compound & symmetry & case & method & result & measured \\
\hline
B2 AgMg & - & 4 GPa & GGA-PBE & calculated band gap Eg 0.0 eV & AgMg (Pm-3m) at ambient pressure: band gap = 0 eV (metallic, no gap) \\
CaO3Ru & Pm-3m & cell parameters taken from SrRuO3 & HSE & net spin moment 0.4 μB/atom & - \\